First-principles data

Compound & Case & Functional & Remark & Core-level Mg 2p3/2 binding energy (from the vacuum level of the adsorbate-free surface, calibrated to one measured line) [eV] \\
\hline
bare MgO(100) & surface Mg atom (bonded to 5 O, and to Cl of the adsorbate; 0.1 Å above the adsorbate-free surface's top heavy atom; one of 3 alike) beside intact adsorbed Si2Cl6, coverage 0.71 per nm² & PBEsol ΔSCF on r2SCAN+rVV10 geometries & its lab check passed, but had no case like this; its calibration, in a metal, may not carry over; a bond of the surface opens & 53.74 \\